Simulation summary

| Formula | System | Functional | WBI of the forming In–F bond |
|---|---|---|---|
| first transition state in the aqueous cleavage of the In-O bond of In(OH)2(H2O)-OZn(OH)(H2O)2 (a cluster model of an oxide of In, Ga, Zn or Sn, such as IGZO or ITO) by F⁻ | 3 further explicit waters, etchant at 1 mol/L, a path on which the metal first binds the new group; at this point: In-F forms | ωB97M-V/SMD//B3LYP-D4 | 0.11 |